First-principles data

We ran r2SCAN+SOC on Nb2CuGe (space group P4/mmm) and found that its theoretical band gap E$_g$ is 0.00 eV.